rock-salt magnesium monoxide, Hg_Mg defect, charge +2, spin 1, about Oh symmetry, nucleus: O with 5 Mg at 2.13 to 2.16 Å and 1 Hg at 2.15 Å, 2.15 Å from the atom with the most spin, mean of 6 alike by HSE06 hybrid DFT -> isotropic ¹⁷O hyperfine coupling a -18.7 MHz, axial ¹⁷O hyperfine coupling b (A∥ = a + 2b) -21.1 MHz, quadrupole coupling eQVzz/h of ¹⁷O -7.26 MHz, field-gradient asymmetry η 0.00, net spin on the atom (in its Voronoi cell) 0.243 electrons, net s spin on the atom (in its PAW sphere) 0.006 electrons
hexagonal lanthanum sesquioxide, Ge_La-V_O complex, charge 0, spin 1/2, on the O site with 4 La at a mean 2.39 Å, about Cs symmetry, nucleus: O with 1 Ge at 1.91 Å and 3 La at 2.49 to 2.64 Å, 1.91 Å from the atom with the most spin, mean of 2 alike by PBEsol on HSE06 geometries (remark: this charge is never the stable one) -> isotropic ¹⁷O hyperfine coupling a -1.64 MHz, axial ¹⁷O hyperfine coupling b (A∥ = a + 2b) -7.49 MHz, quadrupole coupling eQVzz/h of ¹⁷O -3.42 MHz, net spin on the atom (in its Voronoi cell) 0.049 electrons
monoclinic gallium sesquioxide, Fe_Ga-Li_Ga complex, charge +1, spin 3, on the Ga site with 4 O at a mean 1.84 Å and the Ga site with 6 O at a mean 2.00 Å, about C1 symmetry, nucleus: O with 1 Fe at 1.71 Å, 1 Li at 1.96 Å and 1 Ga at 2.04 Å, 1.71 Å from the atom with the most spin by PBEsol on HSE06 geometries (remark: not a gapped ground state in this method) -> isotropic ¹⁷O hyperfine coupling a -2.87 MHz, axial ¹⁷O hyperfine coupling b (A∥ = a + 2b) 5.87 MHz, quadrupole coupling eQVzz/h of ¹⁷O -4.06 MHz, net spin on the atom (in its Voronoi cell) 0.299 electrons
rutile germanium(IV) oxide, Ag_Ge defect, charge -1, spin 1, about D2h symmetry, nucleus: O with 2 Ge at 1.82 Å and 1 Ag at 2.04 Å, 2.04 Å from the atom with the most spin, mean of 2 alike by r2SCAN on HSE06 geometries (remark: in a test radical the isotropic part was over 25% off the all-electron value) -> isotropic ¹⁷O hyperfine coupling a -59.6 MHz, axial ¹⁷O hyperfine coupling b (A∥ = a + 2b) -11.7 MHz
anatase titanium(IV) oxide [I4_1/amd], substitutional vanadium on the titanium site, charge -1, spin 1, about C2v symmetry, nucleus: O with 2 Ti at 1.88 to 1.95 Å and 1 V at 1.97 Å, 1.97 Å from the atom with the most spin, mean of 2 alike by HSE06 hybrid DFT -> isotropic ¹⁷O hyperfine coupling a 4.79 MHz, axial ¹⁷O hyperfine coupling b (A∥ = a + 2b) -0.66 MHz, net spin on the atom (in its Voronoi cell) 0.006 electrons, net s spin on the atom (in its PAW sphere) -0.001 electrons, net p spin on the atom (in its PAW sphere) -0.013 electrons
monoclinic ZrO2 [P21/c], Si on Zr's site next to Ta on Zr's site, charge 0, spin 1/2, about C1 symmetry, nucleus: O with 1 Si at 1.66 Å and 2 Zr at 2.14 to 2.20 Å, 1.66 Å from the atom with the most spin by HSE06 hybrid DFT (remark: this charge is never the stable one) -> isotropic ¹⁷O hyperfine coupling a -64.7 MHz, axial ¹⁷O hyperfine coupling b (A∥ = a + 2b) -8.77 MHz, quadrupole coupling eQVzz/h of ¹⁷O -3.31 MHz, field-gradient asymmetry η 0.56, net spin on the atom (in its Voronoi cell) 0.055 electrons, net s spin on the atom (in its PAW sphere) 0.007 electrons
ZrSiO4 [I41/amd], F on O's site next to P on Si's site, charge -1, spin 1/2, about C1 symmetry, nucleus: O with 1 Si at 1.62 Å and 2 Zr at 2.12 to 2.33 Å, 2.33 Å from the atom with the most spin by HSE06 hybrid DFT (remark: this charge is never the stable one) -> isotropic ¹⁷O hyperfine coupling a -7.61 MHz, axial ¹⁷O hyperfine coupling b (A∥ = a + 2b) -0.92 MHz, quadrupole coupling eQVzz/h of ¹⁷O -2.98 MHz, field-gradient asymmetry η 0.64, net spin on the atom (in its Voronoi cell) 0.013 electrons, net s spin on the atom (in its PAW sphere) 0.001 electrons
wurtzite zinc monoxide [P6_3mc], Os_Zn defect, charge +1, spin 3/2, about Cs symmetry, nucleus: O with 3 Zn at 1.95 to 1.97 Å and 1 Os at 2.25 Å, 2.25 Å from the atom with the most spin by HSE06 hybrid DFT (remark: the ground state is unsure) -> isotropic ¹⁷O hyperfine coupling a -41.6 MHz, axial ¹⁷O hyperfine coupling b (A∥ = a + 2b) -5.17 MHz, quadrupole coupling eQVzz/h of ¹⁷O 1.37 MHz, field-gradient asymmetry η 0.14, net spin on the atom (in its Voronoi cell) 0.166 electrons, net s spin on the atom (in its PAW sphere) 0.015 electrons
m-hafnium(IV) oxide, F_O-Ti_Hf complex, charge 0, spin 1/2, on the O site with 3 Hf at a mean 2.08 Å, about C1 symmetry, nucleus: O with 1 Ti at 2.00 Å and 2 Hf at 2.04 to 2.11 Å, 2.0 Å from the atom with the most spin by DD-PBE0 on HSE06 geometries -> isotropic ¹⁷O hyperfine coupling a 4.50 MHz, axial ¹⁷O hyperfine coupling b (A∥ = a + 2b) -1.12 MHz, quadrupole coupling eQVzz/h of ¹⁷O -0.98 MHz, net spin on the atom (in its Voronoi cell) 0.006 electrons
α-aluminum(III) oxide, Y_Al-O_i complex, charge +2, spin 1, about C1 symmetry, nucleus: O with 4 Al at 1.87 to 1.99 Å, 2.48 Å from the atom with the most spin by r2SCAN on HSE06 geometries (remark: in a test radical the isotropic part was over 25% off the all-electron value) -> isotropic ¹⁷O hyperfine coupling a -6.28 MHz, axial ¹⁷O hyperfine coupling b (A∥ = a + 2b) -7.02 MHz
bixbyite diindium trioxide, Bi_In defect, charge +1, spin 1/2, on the In site with 6 O at a mean 2.19 Å, about C2 symmetry, nucleus: O with 3 In at 2.16 to 2.25 Å and 1 Bi at 2.25 Å, 2.25 Å from the atom with the most spin, mean of 2 alike by DD-PBE0 on HSE06 geometries -> isotropic ¹⁷O hyperfine coupling a -40.1 MHz, axial ¹⁷O hyperfine coupling b (A∥ = a + 2b) -19.3 MHz, quadrupole coupling eQVzz/h of ¹⁷O 0.67 MHz, net spin on the atom (in its Voronoi cell) 0.113 electrons
sinoite (disilicon dinitride oxide), C_N-O_N complex, charge +1, spin 1/2, about C1 symmetry, nucleus: O with 2 Si at 1.62 Å, 2.82 Å from the atom with the most spin by r2SCAN on HSE06 geometries (remark: in a test radical the isotropic part was over 25% off the all-electron value) -> isotropic ¹⁷O hyperfine coupling a -5.88 MHz, axial ¹⁷O hyperfine coupling b (A∥ = a + 2b) -3.99 MHz
hafnium zirconate [Pc], Sc_Hf-Sr_Hf complex, polar orthorhombic phase, Hf and Zr in alternate (001) planes, charge 0, spin 1/2, about C1 symmetry, nucleus: O with 2 Hf at 2.04 to 2.13 Å and 1 Zr at 2.16 Å, 4.56 Å from the atom with the most spin by PBEsol on HSE06 geometries (remark: a lower, rearranged state exists) -> isotropic ¹⁷O hyperfine coupling a -2.17 MHz, axial ¹⁷O hyperfine coupling b (A∥ = a + 2b) -5.35 MHz, quadrupole coupling eQVzz/h of ¹⁷O 1.05 MHz, net spin on the atom (in its Voronoi cell) 0.034 electrons
hafnon (hafnium(IV) silicate), N_O-P_Si complex, charge -1, spin 1/2, about C1 symmetry, nucleus: O with 1 Si at 1.61 Å and 2 Hf at 2.18 to 2.19 Å, 2.19 Å from the atom with the most spin, the higher in isotropic coupling's size of 2 such by PBEsol on HSE06 geometries (remark: this charge is never the stable one; not a gapped ground state in this method) -> isotropic ¹⁷O hyperfine coupling a 5.73 MHz, axial ¹⁷O hyperfine coupling b (A∥ = a + 2b) -0.67 MHz, net spin on the atom (in its Voronoi cell) 0.028 electrons
α-quartz silicon(IV) oxide, Hf_Si-Zr_Si complex, charge +1, spin 1/2, about C1 symmetry, nucleus: O with 1 Si at 1.62 Å and 1 Zr at 1.90 Å, 2.52 Å from the atom with the most spin by PBEsol on HSE06 geometries -> isotropic ¹⁷O hyperfine coupling a -3.56 MHz, axial ¹⁷O hyperfine coupling b (A∥ = a + 2b) -11.0 MHz, quadrupole coupling eQVzz/h of ¹⁷O -2.28 MHz, net spin on the atom (in its Voronoi cell) 0.067 electrons
rutile tin(IV) oxide, Hg_Sn defect, charge 0, spin 1, about D2h symmetry, nucleus: O with 2 Sn at 2.04 to 2.05 Å and 1 Hg at 2.17 Å, 2.17 Å from the atom with the most spin, mean of 4 alike by DD-PBE0 on HSE06 geometries -> isotropic ¹⁷O hyperfine coupling a -29.2 MHz, axial ¹⁷O hyperfine coupling b (A∥ = a + 2b) -20.6 MHz, quadrupole coupling eQVzz/h of ¹⁷O 8.69 MHz, net spin on the atom (in its Voronoi cell) 0.244 electrons